Simulation summary

Crystal	Theory	Remark	Result
GaAs(111)B covered by Zn3Mo2O9(001)	r2SCAN+rVV10	-	work of separation (WoS) 0.643 J m-2; shortest nearest-neighbour distance across the interface 1.86 Å; interfacial dipole -0.221 eV
P-6m2 WC(10-10) on Fm-3m MgO(100)	r2SCAN+rVV10	this method failed a lab check: work of separation	work of separation (WoS) 1.21 J m-2